Simulation summary

| formula | space group | case | functional | average frequency-normalised phonon broadening at 300 K from r2SCAN+U Boltzmann transport calculations [%] | wave-like tunneling fraction of the lattice thermal conductivity at 300 K from the Boltzmann transport equation with r2SCAN+U [%] |
|---|---|---|---|---|---|
| Ni₄ZnO₅ | C2/m | temperature: 300, grain: 1 | Boltzmann equation in r2SCAN+U | 2.12 | 3.19 |
| VHfO₄ | P2/c | temperature: 300 | Boltzmann equation in r2SCAN+U | 1.89 | 5.06 |